crystal & space group & method & remark & result \\
\hline
trigonal ordered Cs$_{0.5}$K$_{0.5}$NaTe & P-3m1 & TM & - & volume 36.5 Å³/atom \\
rhombohedral Ti$_3$CoPt$_2$Ge$_3$ & R32 & r2SCAN & doubtful: a missing or small moment may come from starting with too little spin, or none & energy of mixing from TiPtGe and TiCoGe in the P-6m2 structure -1.912 meV/atom \\